Computed values

compound & symmetry & measured & theory & remark & result \\
\hline
copper tantalum telluride & #42 & - & HSE06 & - & theoretical E$_{g}$^dir 1.99 eV; theoretical E$_{g}$^SOC 1.42 eV \\
YScS$_{3}$ & #62 & - & HSE06 & - & theoretical E$_{g}$^dir 2.93 eV; theoretical E$_{g}$^SOC 2.71 eV \\
K$_{12}$(AsO$_{5}$)(AsO$_{4}$)$_{3}$ & #1 & - & HSE06 & - & theoretical E$_{g}$^dir 4.99 eV; theoretical E$_{g}$^SOC 4.99 eV \\
indium mononitride & #216 & band gap 0.61 eV (zincblende, direct) & HSE06 & - & theoretical E$_{g}$^dir 0.47 eV; theoretical E$_{g}$^SOC 0.47 eV \\
trirutile-type magnesium bismuthate & - & optical gap 1.61 eV (diffuse reflectance) & HSE06 & - & theoretical E$_{g}$^dir 1.09 eV \\
BaLaCuTiO$_{6}$ & #28 & - & r2SCAN+U & - & theoretical E$_{g}$^dir 0.66 eV \\
Ba$_{7}$H$_{12}$F$_{2}$ & #174 & - & HSE06 & - & theoretical E$_{g}$^dir 4.48 eV; theoretical E$_{g}$^SOC 4.39 eV \\
Li$_{2}$NdCuOSeS & #129 & - & HSE06 & 4f levels left out & theoretical E$_{g}$^dir 3.07 eV \\
kyawthuite (bismuth antimonate) & - & - & HSE06 & - & theoretical E$_{g}$^dir 4.39 eV; theoretical E$_{g}$^SOC 4.07 eV \\
pyrite-type osmium ditelluride & - & - & HSE06 & - & theoretical E$_{g}$^dir 0.52 eV; theoretical E$_{g}$^SOC 0.29 eV \\
AuAlS2 & R-3m & - & HSE06 & - & theoretical E$_{g}$^dir 3.01 eV \\
Mg4Ni3Ga2O10 & P-1 & - & HSE06 & - & theoretical E$_{g}$^dir 4.56 eV; density 5.24 g cm⁻³; ΔE vs. competing phases 53 meV atom⁻¹ \\